B2C2La (space group P4/mbm, #127), r2SCAN-relaxed structure
functional: LAK + Boltzmann transport with a constant mean free path
remark: the same calculation in r2SCAN missed its lab check
ordinary weak-field Hall coefficient at 295 K (negative if electron-like) (field along a): -3.20 ×10⁻¹⁰ m³/C
ordinary weak-field Hall coefficient at 295 K (negative if electron-like) (field along c): -3.27 ×10⁻¹⁰ m³/C
ordinary weak-field Hall coefficient at 295 K (negative if electron-like) (averaged over directions): -3.22 ×10⁻¹⁰ m³/C

CaGaGe (space group P63/mmc, #194), r2SCAN-relaxed structure
functional: LAK + Boltzmann transport with a constant mean free path
remark: the same calculation in r2SCAN missed its lab check; the mean Hall coefficient's sign depends on the scattering that is assumed; so anisotropic that a polycrystal's value can lie far from the mean
ordinary weak-field Hall coefficient at 295 K (negative if electron-like) (field along a): -18.6 ×10⁻¹⁰ m³/C
ordinary weak-field Hall coefficient at 295 K (negative if electron-like) (field along c): 16.6 ×10⁻¹⁰ m³/C
ordinary weak-field Hall coefficient at 295 K (negative if electron-like) (averaged over directions): -6.86 ×10⁻¹⁰ m³/C

Ga3Ni5 (space group Cmmm, #65), r²SCAN meta-GGA geometry, axes labelled b, a, c from longest to shortest
functional: HSE06 + Boltzmann transport with a constant relaxation time
remark: the same calculation in r2SCAN missed its lab check on Hall coefficients for a constant mean free path; a component's sign depends on the scattering that is assumed
ordinary weak-field Hall coefficient at 295 K (negative if electron-like) (field along a): -0.269 ×10⁻¹⁰ m³/C
ordinary weak-field Hall coefficient at 295 K (negative if electron-like) (field along b): -1.93 ×10⁻¹⁰ m³/C
ordinary weak-field Hall coefficient at 295 K (negative if electron-like) (field along c): -0.048 ×10⁻¹⁰ m³/C
ordinary weak-field Hall coefficient at 295 K (negative if electron-like) (averaged over directions): -0.749 ×10⁻¹⁰ m³/C

NiAs-type IrSb, r2SCAN-relaxed structure
functional: LAK + Boltzmann transport with a constant relaxation time
remark: the same calculation in r2SCAN missed its lab check on Hall coefficients for a constant mean free path; the lattice has imaginary phonons at 295 K in one or more functionals; a component's sign depends on the scattering that is assumed
ordinary weak-field Hall coefficient at 295 K (negative if electron-like) (field along a): 0.583 ×10⁻¹⁰ m³/C
ordinary weak-field Hall coefficient at 295 K (negative if electron-like) (field along c): 1.94 ×10⁻¹⁰ m³/C
ordinary weak-field Hall coefficient at 295 K (negative if electron-like) (averaged over directions): 1.03 ×10⁻¹⁰ m³/C

1T-nickel ditelluride (space group P-3m1, #164), r2SCAN-relaxed structure
functional: r²SCAN + SOC + Boltzmann transport with a constant mean free path
remark: the same calculation in r2SCAN missed its lab check; without dispersion, so weakly bound layers or chains may lie too far apart; a component's sign depends on the scattering that is assumed
ordinary weak-field Hall coefficient at 295 K (negative if electron-like) (field along a): -3.23 ×10⁻¹⁰ m³/C
ordinary weak-field Hall coefficient at 295 K (negative if electron-like) (field along c): -2.43 ×10⁻¹⁰ m³/C
ordinary weak-field Hall coefficient at 295 K (negative if electron-like) (averaged over directions): -2.96 ×10⁻¹⁰ m³/C

B4Ti3 (space group Immm, #71), lattice parameters a < b < c
functional: r²SCAN + Boltzmann transport with electron-phonon scattering
remark: this method missed its lab check on Hall coefficients for a constant mean free path; so anisotropic that a polycrystal's value can lie far from the mean; may not be converged
ordinary weak-field Hall coefficient at 295 K (negative if electron-like) (field along a): 1.54 ×10⁻¹⁰ m³/C
ordinary weak-field Hall coefficient at 295 K (negative if electron-like) (field along b): 0.333 ×10⁻¹⁰ m³/C
ordinary weak-field Hall coefficient at 295 K (negative if electron-like) (field along c): -0.049 ×10⁻¹⁰ m³/C
ordinary weak-field Hall coefficient at 295 K (negative if electron-like) (averaged over directions): 0.609 ×10⁻¹⁰ m³/C
phonon-limited Hall mobility at 295 K (from the means over directions): 4.8 cm²/(V s)

CaTl3 (space group Pm-3m, #221), r2SCAN-relaxed structure
functional: r²SCAN + SOC + Boltzmann transport with a constant mean free path
remark: the same calculation in r2SCAN missed its lab check
ordinary weak-field Hall coefficient at 295 K (negative if electron-like): -2.48 ×10⁻¹⁰ m³/C

La3N6Ta2 (space group I4/mmm, #139), r2SCAN-relaxed structure
functional: r²SCAN + Boltzmann transport with a constant relaxation time
remark: this method missed its lab check on Hall coefficients for a constant mean free path; so anisotropic that a polycrystal's value can lie far from the mean; numerically unsure, as it hardly conducts in one direction
ordinary weak-field Hall coefficient at 295 K (negative if electron-like) (field along a): -6.89 ×10⁻¹⁰ m³/C
ordinary weak-field Hall coefficient at 295 K (negative if electron-like) (field along c): -13.6 ×10⁻¹⁰ m³/C
ordinary weak-field Hall coefficient at 295 K (negative if electron-like) (averaged over directions): -9.12 ×10⁻¹⁰ m³/C

Ga9Rh2 (space group Pc, #7), r2SCAN-relaxed structure, b < a < c
functional: LAK + Boltzmann transport with a constant relaxation time
remark: the same calculation in r2SCAN missed its lab check on Hall coefficients for a constant mean free path
ordinary weak-field Hall coefficient at 295 K (negative if electron-like) (averaged over directions): -1.93 ×10⁻¹⁰ m³/C

GaPdY (space group Pnma, #62), r2SCAN-relaxed structure, b < a < c
functional: HSE06 + Boltzmann transport with a constant mean free path
remark: the same calculation in r2SCAN missed its lab check
ordinary weak-field Hall coefficient at 295 K (negative if electron-like) (field along a): -0.724 ×10⁻¹⁰ m³/C
ordinary weak-field Hall coefficient at 295 K (negative if electron-like) (field along b): -1.75 ×10⁻¹⁰ m³/C
ordinary weak-field Hall coefficient at 295 K (negative if electron-like) (field along c): -0.348 ×10⁻¹⁰ m³/C
ordinary weak-field Hall coefficient at 295 K (negative if electron-like) (averaged over directions): -0.941 ×10⁻¹⁰ m³/C

monoclinic niobium(IV) telluride, crystal structure from r²SCAN, cell edges b, c, a in order of increasing length
functional: HSE06 + Boltzmann transport with a constant relaxation time
remark: the same calculation in r2SCAN missed its lab check on Hall coefficients for a constant mean free path; without dispersion, so weakly bound layers or chains may lie too far apart; so anisotropic that a polycrystal's value can lie far from the mean
ordinary weak-field Hall coefficient at 295 K (negative if electron-like) (averaged over directions): 3.75 ×10⁻¹⁰ m³/C

α-tungsten monocarbide, r2SCAN-relaxed structure
functional: LAK + Boltzmann transport with a constant relaxation time
remark: the same calculation in r2SCAN missed its lab check on Hall coefficients for a constant mean free path
ordinary weak-field Hall coefficient at 295 K (negative if electron-like) (field along a): 19.7 ×10⁻¹⁰ m³/C
ordinary weak-field Hall coefficient at 295 K (negative if electron-like) (field along c): 22.2 ×10⁻¹⁰ m³/C
ordinary weak-field Hall coefficient at 295 K (negative if electron-like) (averaged over directions): 20.5 ×10⁻¹⁰ m³/C

CsC8 (space group P6/mmm), r2SCAN structure
functional: r²SCAN + Boltzmann transport with a constant relaxation time
remark: this method missed its lab check on Hall coefficients for a constant mean free path; so anisotropic that a polycrystal's value can lie far from the mean
ordinary weak-field Hall coefficient at 295 K (negative if electron-like) (field along a): -5.03 ×10⁻¹⁰ m³/C
ordinary weak-field Hall coefficient at 295 K (negative if electron-like) (field along c): 2.54 ×10⁻¹⁰ m³/C
ordinary weak-field Hall coefficient at 295 K (negative if electron-like) (averaged over directions): -2.50 ×10⁻¹⁰ m³/C

L10 silver antimony ditelluride, r2SCAN-relaxed structure
functional: HSE06 + Boltzmann transport with a constant relaxation time
remark: the same calculation in r2SCAN missed its lab check on Hall coefficients for a constant mean free path; without dispersion, so weakly bound layers or chains may lie too far apart; the lattice has imaginary phonons at 295 K in one or more functionals; the mean Hall coefficient's sign depends on the scattering that is assumed; may not be converged
ordinary weak-field Hall coefficient at 295 K (negative if electron-like) (field along a): -1.57 ×10⁻¹⁰ m³/C
ordinary weak-field Hall coefficient at 295 K (negative if electron-like) (field along c): -2.22 ×10⁻¹⁰ m³/C
ordinary weak-field Hall coefficient at 295 K (negative if electron-like) (averaged over directions): -1.79 ×10⁻¹⁰ m³/C

BaGe2Mg2 (space group I4/mmm, #139), r2SCAN-relaxed structure
functional: HSE06 + Boltzmann transport with a constant mean free path
remark: the same calculation in r2SCAN missed its lab check; the mean Hall coefficient's sign depends on the scattering that is assumed
ordinary weak-field Hall coefficient at 295 K (negative if electron-like) (field along a): 7.50 ×10⁻¹⁰ m³/C
ordinary weak-field Hall coefficient at 295 K (negative if electron-like) (field along c): -11.5 ×10⁻¹⁰ m³/C
ordinary weak-field Hall coefficient at 295 K (negative if electron-like) (averaged over directions): 1.15 ×10⁻¹⁰ m³/C

Ba2Pd (space group Pnma, #62), r2SCAN-relaxed structure, b < a < c
functional: PBEsol + Boltzmann transport with a constant relaxation time
remark: the same calculation in r2SCAN missed its lab check on Hall coefficients for a constant mean free path; so anisotropic that a polycrystal's value can lie far from the mean
ordinary weak-field Hall coefficient at 295 K (negative if electron-like) (field along a): 34.9 ×10⁻¹⁰ m³/C
ordinary weak-field Hall coefficient at 295 K (negative if electron-like) (field along b): 12.1 ×10⁻¹⁰ m³/C
ordinary weak-field Hall coefficient at 295 K (negative if electron-like) (field along c): 11.9 ×10⁻¹⁰ m³/C
ordinary weak-field Hall coefficient at 295 K (negative if electron-like) (averaged over directions): 19.6 ×10⁻¹⁰ m³/C

Au5InK3 (space group Imma, #74), structure optimized with r2SCAN, axes chosen so that b > c > a
functional: PBEsol + Boltzmann transport with a constant mean free path
remark: the same calculation in r2SCAN missed its lab check
ordinary weak-field Hall coefficient at 295 K (negative if electron-like) (field along a): -18.4 ×10⁻¹⁰ m³/C
ordinary weak-field Hall coefficient at 295 K (negative if electron-like) (field along b): -15.6 ×10⁻¹⁰ m³/C
ordinary weak-field Hall coefficient at 295 K (negative if electron-like) (field along c): -3.86 ×10⁻¹⁰ m³/C
ordinary weak-field Hall coefficient at 295 K (negative if electron-like) (averaged over directions): -12.6 ×10⁻¹⁰ m³/C

BaIn2 (space group Imma, #74), r2SCAN-relaxed structure, a < b < c
functional: PBEsol + Boltzmann transport with a constant relaxation time
remark: the same calculation in r2SCAN missed its lab check on Hall coefficients for a constant mean free path
ordinary weak-field Hall coefficient at 295 K (negative if electron-like) (field along a): -3.39 ×10⁻¹⁰ m³/C
ordinary weak-field Hall coefficient at 295 K (negative if electron-like) (field along b): -0.526 ×10⁻¹⁰ m³/C
ordinary weak-field Hall coefficient at 295 K (negative if electron-like) (field along c): -3.90 ×10⁻¹⁰ m³/C
ordinary weak-field Hall coefficient at 295 K (negative if electron-like) (averaged over directions): -2.61 ×10⁻¹⁰ m³/C

As6Ge6Na (space group C2/m, #12), crystal structure from r²SCAN, cell edges b, c, a in order of increasing length
functional: LAK + Boltzmann transport with a constant mean free path
remark: the same calculation in r2SCAN missed its lab check; a component's sign depends on the scattering that is assumed; so anisotropic that a polycrystal's value can lie far from the mean
ordinary weak-field Hall coefficient at 295 K (negative if electron-like) (averaged over directions): -10.2 ×10⁻¹⁰ m³/C

CuAu-type InMg, r2SCAN-relaxed structure
functional: LAK + Boltzmann transport with a constant mean free path
remark: the same calculation in r2SCAN missed its lab check; the mean Hall coefficient's sign depends on the scattering that is assumed
ordinary weak-field Hall coefficient at 295 K (negative if electron-like) (field along a): -0.287 ×10⁻¹⁰ m³/C
ordinary weak-field Hall coefficient at 295 K (negative if electron-like) (field along c): -0.081 ×10⁻¹⁰ m³/C
ordinary weak-field Hall coefficient at 295 K (negative if electron-like) (averaged over directions): -0.218 ×10⁻¹⁰ m³/C

L12 Cu3Au (space group Pm-3m), r2SCAN structure
functional: r²SCAN + SOC + Boltzmann transport with a constant relaxation time
remark: the same calculation in r2SCAN missed its lab check on Hall coefficients for a constant mean free path; the mean Hall coefficient's sign depends on the scattering that is assumed
ordinary weak-field Hall coefficient at 295 K (negative if electron-like): 0.061 ×10⁻¹⁰ m³/C

YAl (space group Pm-3m)
functional: PBEsol + Boltzmann transport with electron-phonon scattering
remark: the same calculation in r2SCAN missed its lab check on Hall coefficients for a constant mean free path; the phonons aren't converged
ordinary weak-field Hall coefficient at 295 K (negative if electron-like): -4.47 ×10⁻¹⁰ m³/C
phonon-limited Hall mobility at 295 K: 22 cm²/(V s)

BiNi2Y5 (space group I4/mcm, #140), r2SCAN-relaxed structure
functional: r²SCAN + SOC + Boltzmann transport with a constant mean free path
remark: the same calculation in r2SCAN missed its lab check
ordinary weak-field Hall coefficient at 295 K (negative if electron-like) (field along a): 3.03 ×10⁻¹⁰ m³/C
ordinary weak-field Hall coefficient at 295 K (negative if electron-like) (field along c): -6.71 ×10⁻¹⁰ m³/C
ordinary weak-field Hall coefficient at 295 K (negative if electron-like) (averaged over directions): -0.216 ×10⁻¹⁰ m³/C

α-gold monoselenide (space group C2/m, #12), crystal structure from r²SCAN, cell edges b, c, a in order of increasing length
functional: r²SCAN + SOC + Boltzmann transport with a constant mean free path
remark: the same calculation in r2SCAN missed its lab check; without dispersion, so weakly bound layers or chains may lie too far apart; a component's sign depends on the scattering that is assumed; so anisotropic that a polycrystal's value can lie far from the mean; numerically unsure, as it hardly conducts in one direction
ordinary weak-field Hall coefficient at 295 K (negative if electron-like) (averaged over directions): -13.1 ×10⁻¹⁰ m³/C